Simulation summary

[DFT (r2SCAN)] monoclinic Y-Sc compound YSc2 in C2/m: avg. Bader vol. (Y) = 30.3 Å^3, avg. Bader vol. (Sc) = 25.8 Å^3
[r²SCAN+U] monoclinic PbGa2UI8 (lead gallium uranium iodide) in P2/m: avg. Bader vol. (Pb) = 27.6 Å^3, avg. Bader vol. (Ga) = 25.6 Å^3, avg. Bader vol. (U) = 22.4 Å^3, avg. Bader vol. (I) = 52.4 Å^3